Calculated properties

r²SCAN+rVV10 predicts that the 180° domain wall on (10-10) in wurtzite GaP (the zigzag inversion boundary IDB*, at +3% biaxial strain across the polar axis) (remark: this method missed its lab check) has a wall-normal expansion of 9 pm.

r²SCAN+rVV10 gives the 180° domain wall on (10-10) in wurtzite AlN (the zigzag inversion boundary IDB*, at +2% biaxial strain across the polar axis) (remark: this method missed its lab check) a wall-normal expansion of 3 pm.

r²SCAN+rVV10 predicts that the 180° domain wall on (21-30) in wurtzite SiC (an IDB* with a kink every 2½ cells, whose step moves those kinks, at +2% biaxial strain across the polar axis) (remark: this method missed its lab check) has a wall-normal expansion of 4 pm.

r²SCAN+rVV10 gives the 180° domain wall on (10-10) in wurtzite ZnO (the zigzag inversion boundary IDB*, at +3% biaxial strain across the polar axis) (remark: this method missed its lab check) a wall-normal expansion of 5 pm.